Calculated properties

## BiScS2 [P1]
r2SCAN+rVV10 results
elastic constant (C24): 1.3 GPa
elastic constant (C25): -1.6 GPa
elastic constant (C26): 0.2 GPa
elastic constant (C34): 2.9 GPa
elastic constant (C35): 2.4 GPa
elastic constant (C36): -5.2 GPa